DFT results

triclinic C₂₆H₂₄Cl₆N₂O₂Pt (P-1)
functional: r2SCAN+rVV10
average QTAIM atomic volume of N: 13.5 Å^3
average QTAIM atomic volume of H: 5.0 Å^3
average QTAIM atomic volume of Pt: 14.3 Å^3
average QTAIM atomic volume of C: 10.2 Å^3
average QTAIM atomic volume of O: 19.1 Å^3
average QTAIM atomic volume of Cl: 30.0 Å^3

monoclinic PtAlTe₄ (C2/m)
functional: r2SCAN+rVV10
average QTAIM atomic volume of Pt: 20.8 Å^3
average QTAIM atomic volume of Al: 7.6 Å^3
average QTAIM atomic volume of Te: 32.1 Å^3

cubic WFe₅ (F-43m)
functional: DFT (r2SCAN)
average QTAIM atomic volume of W: 16.7 Å^3
average QTAIM atomic volume of Fe: 11.5 Å^3

orthorhombic Ce₂YbPdPt₂Sn₃ (Amm2)
functional: DFT (r2SCAN)
average QTAIM atomic volume of Ce: 20.4 Å^3
average QTAIM atomic volume of Yb: 16.3 Å^3
average QTAIM atomic volume of Pd: 21.2 Å^3
average QTAIM atomic volume of Pt: 27.2 Å^3
average QTAIM atomic volume of Sn: 23.7 Å^3

orthorhombic Y₆NiZn₅ (Cmmm)
functional: DFT (r2SCAN)
average QTAIM atomic volume of Y: 17.2 Å^3
average QTAIM atomic volume of Ni: 27.0 Å^3
average QTAIM atomic volume of Zn: 26.7 Å^3

tetragonal Y₂Cu₃AlGe₄ (P-4m2)
functional: DFT (r2SCAN)
average QTAIM atomic volume of Y: 15.9 Å^3
average QTAIM atomic volume of Cu: 14.9 Å^3
average QTAIM atomic volume of Al: 8.3 Å^3
average QTAIM atomic volume of Ge: 22.0 Å^3

CsPrCdTe3 (Cmcm)
functional: r2SCAN+rVV10
average QTAIM atomic volume of Cs: 39.8 Å^3
average QTAIM atomic volume of Pr: 22.0 Å^3
average QTAIM atomic volume of Cd: 22.8 Å^3
average QTAIM atomic volume of Te: 49.2 Å^3

tetragonal MgBi₂ (I4/mmm)
functional: r2SCAN+rVV10
average QTAIM atomic volume of Mg: 7.3 Å^3
average QTAIM atomic volume of Bi: 39.2 Å^3

orthorhombic Ba₃Sr₂Ca (Cmmm)
functional: DFT (r2SCAN)
average QTAIM atomic volume of Ba: 54.4 Å^3
average QTAIM atomic volume of Sr: 58.0 Å^3
average QTAIM atomic volume of Ca: 70.8 Å^3

YCrGeO5 (Pbam)
functional: r2SCAN+U
average QTAIM atomic volume of Y: 12.3 Å^3
average QTAIM atomic volume of Cr: 7.3 Å^3
average QTAIM atomic volume of Ge: 7.2 Å^3
average QTAIM atomic volume of O: 12.3 Å^3

orthorhombic LaZrCu (Cmcm)
functional: DFT (r2SCAN)
average QTAIM atomic volume of La: 24.5 Å^3
average QTAIM atomic volume of Zr: 22.4 Å^3
average QTAIM atomic volume of Cu: 24.1 Å^3

CoHf3Se6 (R-3)
functional: DFT (r2SCAN)
average QTAIM atomic volume of Co: 12.4 Å^3
average QTAIM atomic volume of Hf: 13.3 Å^3
average QTAIM atomic volume of Se: 28.1 Å^3